B4PAs2Sb in #160 by PET-MAD-S 1.6 (machine-learned potential) -> lowest optical phonon at the zone centre (negative if imaginary) 89.11 cm⁻¹
BaY2S3 in #164 by MACE-MPA-0 (machine-learned potential) -> lowest optical phonon at the zone centre (negative if imaginary) 80.61 cm⁻¹
YScAu2Ga2 in #164 by SevenNet-0 (machine-learned potential) -> lowest optical phonon at the zone centre (negative if imaginary) 18.98 cm⁻¹
Hf2CSi in #194 by PBEsol -> lowest optical phonon at the zone centre (negative if imaginary) 64.98 cm⁻¹
Mg4Rh2PtAu in R-3m by PBEsol -> lowest optical phonon at the zone centre (negative if imaginary) 78.48 cm⁻¹
Ta2AgAl3 in #194 by PBEsol -> lowest optical phonon at the zone centre (negative if imaginary) 87.70 cm⁻¹
La3Pd3Ge in #44 by SevenNet-l3i5 (machine-learned potential) -> lowest optical phonon at the zone centre (negative if imaginary) 35.78 cm⁻¹
BaCa2Mg in #99 by PBEsol -> lowest optical phonon at the zone centre (negative if imaginary) 74.97 cm⁻¹
SrMgZnGe2 in #119 by PET-MAD-S 1.6 (machine-learned potential) -> lowest optical phonon at the zone centre (negative if imaginary) 65.62 cm⁻¹
BaMg2AuSi in #107 by PBEsol -> lowest optical phonon at the zone centre (negative if imaginary) 83.48 cm⁻¹
ordered Hf0.5Ti0.5Ni in #166 by PET-OMat-S (machine-learned potential) -> lowest optical phonon at the zone centre (negative if imaginary) 133.4 cm⁻¹
MgPdGa in #189 by PET-OMAD-S (machine-learned potential) -> lowest optical phonon at the zone centre (negative if imaginary) 98.27 cm⁻¹